DFT results

When a sheet of Ta5Te2 (I4/mmm) (1 layer) is calculated with rev-vdW-DF2, the work function is 3.82 eV.
We ran r2SCAN on substitutional Te on the S site (Te(S)) (next to 1 Mo and 2 Nb) in a sheet of NbMoS2Se2 (1 in 12) (remark: doubtful) and found that its work function is 5.65 eV.
When a (001)-oriented surface of Co4CuSe8 (F-43m, #216) (14.6 Å film) is calculated with r2SCAN+rVV10, the work function is 5.53 eV.
When a (11-20) film of sodium titanium disulfide (about 10 Å thick, with Ag for the outermost Na) is calculated with LDA, the work function is 4.81 eV.
When a (100)-oriented surface of CoPtNi2 (I-4m2, #119) (5.4 Å film) is calculated with HSE06 (remark: doubtful: the run may have ended in a false, metastable or unconverged electronic or spin state), the work function is 4.38 eV.
We ran r2SCAN on the (110) surface of Hf4TiN5 (I4/m) (5.0 Å film) and found that its work function is 2.83 eV.
We ran r2SCAN on a (010) film of IrCo (about 8 Å thick ({0001} on the underlying hexagonal axes), with Pt for the outermost Co) (remark: doubtful) and found that its work function is 5.48 eV.
We ran HSE06 on the (110) surface of HgSnBi2 (Fm-3m) (8.1 Å film) and found that its work function is 4.00 eV.
When a (010)-oriented surface of Ti4Mo (P2_1/m, #11) (4.4 Å film) is calculated with BEEF-vdW, the work function is 3.95 eV.
We ran r2SCAN+D3(BJ)+SOC on the (10-10) surface of Pd6Cu2Ge (P-62m) (12.5 Å film) and found that its work function is 4.72 eV.
When a (100)-oriented surface of HfAuN (I4/mmm, #139) (7.7 Å film) is calculated with PBEsol, the work function is 3.89 eV.
When a (010)-oriented surface of Pt5In (Cmmm, #65) (6.0 Å film) is calculated with PBEsol, the work function is 5.58 eV.
We ran HSE12s on a (110) film of MoMnAs (about 8 Å thick (on the ordered crystal's own axes), with Ti for the outermost Mn) (remark: doubtful: this k-mesh is coarse for a metal) and found that its work function is 3.57 eV.
When a (110)-oriented surface of Ti2Ag5 (I4/mmm, #139) (10.2 Å film) is calculated with HSE06, the work function is 3.84 eV.
When a (10-10)-oriented surface of Sc6Zr2Ag (P-62m, #189) (7.3 Å film) is calculated with r2SCAN, the work function is 3.71 eV.
When a (100)-oriented surface of Y2Pd2In (P4/mbm, #127) (15.3 Å film) is calculated with r2SCAN-L, the work function is 3.25 eV.